Simulation summary

hafnium tungsten carbide (HfWC) [P3m1]; DFT (r2SCAN); elastic constant C13 137.5 GPa; elastic constant C33 491.3 GPa; elastic constant C44 121.4 GPa; Drude plasma energy (mean over directions) 1.519 eV; Drude plasma energy (in the basal plane) 1.510 eV; Drude plasma energy (along c) 1.537 eV
RuIr [P4/mmm]; DFT-PBEsol; elastic constant C13 245.2 GPa; elastic constant C33 617.2 GPa; elastic constant C44 293.2 GPa; Poisson's ratio (Hill average) 0.229; longitudinal speed of sound in a polycrystal 6.272 km/s; transverse speed of sound in a polycrystal 3.718 km/s
RuCoSi2 [P4/mmm]; DFT-PBEsol; elastic constant C13 166.9 GPa; elastic constant C33 441.3 GPa; elastic constant C44 77.80 GPa; Poisson's ratio (Hill average) 0.343; longitudinal speed of sound in a polycrystal 6.912 km/s; transverse speed of sound in a polycrystal 3.381 km/s
magnesium beryllium selenide (MgBeSe2) [P3m1]; DFT-PBEsol; elastic constant C13 36.24 GPa; elastic constant C33 130.4 GPa; elastic constant C44 16.58 GPa; Poisson's ratio (Hill average) 0.325; longitudinal speed of sound in a polycrystal 4.896 km/s; transverse speed of sound in a polycrystal 2.495 km/s